DFT results

According to r²SCAN+rVV10, TlAtCl<sub>4</sub> in Fddd has a distance to the next valence band of 0.50 eV.
At the r2SCAN level, RbSeO2Cl in P21/m shows a distance to the next valence band of 0.00 eV.
At the r2SCAN level, RbGaCr2O8 in C2/m shows a distance to the next valence band of 0.19 eV.
At the r2SCAN level, BeZnSn2As4 in I-4 shows a distance to the next valence band of 0.00 eV.
According to r2SCAN, KNa<sub>2</sub>GaO<sub>3</sub> in Pnma has a distance to the next valence band of 0.00 eV.
At the r2SCAN level, K<sub>2</sub>CeSi<sub>3</sub>O<sub>9</sub> in P6<sub>3</sub>/m shows a distance to the next valence band of 0.00 eV.
At the r²SCAN+rVV10 level, K2ZnS2 in Ibam shows a distance to the next valence band of 0.00 eV.
At the r2SCAN level, PbHg3F8 in Pm-3m shows a distance to the next valence band of 1.21 eV.
At the r²SCAN+rVV10 level, BaGeS<sub>3</sub> in P2<sub>1</sub>/c shows a distance to the next valence band of 0.08 eV.
At the r²SCAN+rVV10 level, AgHg<sub>2</sub>AlTe<sub>4</sub> in I-42m shows a distance to the next valence band of 0.00 eV.
At the r²SCAN+rVV10 level, Ba<sub>6</sub>Sb<sub>2</sub>AsN in P2<sub>1</sub>/c shows a distance to the next valence band of 0.00 eV.
At the r2SCAN level, Na3OI in Pm-3m shows a distance to the next valence band of 0.00 eV.
At the r2SCAN level, Ba<sub>2</sub>GeO<sub>2</sub>S<sub>2</sub> in P2<sub>1</sub>/m shows a distance to the next valence band of 0.23 eV.
At the r²SCAN+rVV10 level, Cs<sub>3</sub>RbCu<sub>2</sub>As<sub>2</sub> in Pm shows a distance to the next valence band of 0.58 eV.
At the r2SCAN level, topaz (Al<sub>2</sub>SiO<sub>4</sub>F<sub>2</sub>) shows a distance to the next valence band of 0.00 eV.
At the r²SCAN+rVV10 level, Rb<sub>2</sub>YP<sub>2</sub>S<sub>7</sub> in C2 shows a distance to the next valence band of 0.07 eV.
According to r2SCAN, SrAlON in Pca2<sub>1</sub> has a distance to the next valence band of 0.00 eV.
At the r²SCAN+rVV10 level, C36H20N10O10Pb2 in P-1 shows a distance to the next valence band of 0.07 eV.
At the r²SCAN+rVV10 level, C<sub>12</sub>H<sub>16</sub>Cl<sub>2</sub>O<sub>2</sub> in P2<sub>1</sub>/c shows a distance to the next valence band of 0.00 eV.
At the r2SCAN level, KHSi2O5 in Pnma shows a distance to the next valence band of 0.00 eV.
At the r²SCAN+rVV10 level, Na<sub>2</sub>CuNbS<sub>4</sub> in P-42m shows a distance to the next valence band of 0.00 eV.
According to r2SCAN, KSr2TaO5 in Immm has a distance to the next valence band of 0.18 eV.
According to r²SCAN+rVV10, C13H16N4O2 in P21212 has a distance to the next valence band of 0.00 eV.
According to r2SCAN, AgHgF3 in R3c has a distance to the next valence band of 0.00 eV.
According to r2SCAN, Ra<sub>3</sub>Mo<sub>2</sub>O<sub>6</sub>N<sub>2</sub> in R-3m has a distance to the next valence band of 0.00 eV.
According to r²SCAN+rVV10, NaGaHfBr<sub>6</sub> in P-31c has a distance to the next valence band of 0.58 eV.
At the r2SCAN level, Na2Zn(SO4)2·4H2O in P21/c shows a distance to the next valence band of 0.00 eV.
At the r2SCAN level, InGa7N8 in Cm shows a distance to the next valence band of 0.00 eV.
At the r²SCAN+rVV10 level, RaHI in P4/nmm shows a distance to the next valence band of 0.91 eV.
According to r2SCAN, YF<sub>3</sub> (yttrium fluoride) in P6<sub>3</sub>/m has a distance to the next valence band of 0.07 eV.
At the r²SCAN+rVV10 level, InAlP<sub>2</sub>S<sub>8</sub> in P222 shows a distance to the next valence band of 0.41 eV.
At the r²SCAN+rVV10 level, C5H7Cl2N5 in Pnma shows a distance to the next valence band of 0.00 eV.